Simulation summary

Formula  Space group  Case  Method  Remark  Defect formation energy [eV]
trigonal TiMoS2Se2  P3m1  neutral Se antisite on the S site (Se(S)) (next to 3 Mo), 24-atom cell, from the pure elements  PET-OMat-S (machine-learned potential)  doubtful: it includes the strain energy of another functional's geometry  0.18
trigonal CaGaGeH  P3m1  neutral H self-interstitial (H(i)), 36-atom cell, from the pure elements  r2SCAN meta-GGA  -  1.33